Calculated properties

PtPS in P213, (001) surface, 5.8 Å film | DFT (r2SCAN) | work function φ 5.0 eV
WRu5 in P-62m, (10-10) surface, 12.2 Å film | HSE12s | work function φ 4.4 eV